Simulation summary

Q: What does r²SCAN give for interstitial H next to interstitial O in zinc-blende SiGe (F-43m) (an ordered alloy, charge -1) (remark: such values missed their lab check; one k-point can split like atoms by about 0.3 eV)?
A: The initial-state shift in Ge 2p core-electron binding energy (ΔCEBE) from its perfect-crystal value, for a single atom 2.0 Å from the defect center is -0.41 eV, the mean initial-state Ge 2p binding energy shift of 2 atoms at 2.9 Å from the defect centre, relative to the pristine crystal is -0.60 eV, the initial-state shift in Ge 2p core-electron binding energy (ΔCEBE) from its perfect-crystal value, for a single atom 3.2 Å from the defect center is -0.81 eV, the mean initial-state Ge 2p binding energy shift of 2 atoms at 3.8 Å from the defect centre, relative to the pristine crystal is -0.20 eV and the initial-state shift in Ge 2p core-electron binding energy (ΔCEBE) from its perfect-crystal value, for a single atom 4.5 Å from the defect center is -0.19 eV.

Task: estimate the r²SCAN result for the hydrogen-aluminum pair (H_i–Al_Ge) in diamond-cubic Ge (Fd-3m) (0 charge state, lattice parameters fixed at experimental values) (remark: such values missed their lab check; one k-point can split like atoms by about 0.3 eV).
Answer: initial-state shift in Ge 2p core-electron binding energy (ΔCEBE) from its perfect-crystal value, for a single atom 4.3 Å from the defect center -0.08 eV, initial-state Ge 2p core-level binding-energy shift relative to the perfect crystal (single atom 4.4 Å from the defect center, lower value of the 2 inequivalent sites at that distance) -0.05 eV, initial-state Ge 2p core-level binding energy shift relative to the pristine crystal, averaged over 2 atoms at 4.4 Å from the defect center (higher value of 2 inequivalent site types at that distance) 0.05 eV, initial-state shift in Ge 2p core-electron binding energy (ΔCEBE) from its perfect-crystal value, for a single atom 4.5 Å from the defect center -0.05 eV and initial-state shift in Ge 2p core-electron binding energy (ΔCEBE) from its perfect-crystal value, for a single atom 5.8 Å from the defect center 0.06 eV

Q: What does r²SCAN give for the vacancy-arsenic pair (V_Ge–As_Ge) in rutile GeO2 (in the q = -3 charge state) (remark: such values missed their lab check)?
A: The initial-state Ge 2p core-level binding-energy shift relative to the perfect crystal (single atom 4.1 Å from the defect center, lower value of the 2 inequivalent sites at that distance) is -1.62 eV, the initial-state Ge 2p core-level binding energy shift relative to the pristine crystal, averaged over 2 atoms at 4.1 Å from the defect center (higher value of 2 inequivalent site types at that distance) is -1.14 eV and the initial-state shift in Ge 2p core-electron binding energy (ΔCEBE) from its perfect-crystal value, for a single atom 4.4 Å from the defect center is -0.47 eV.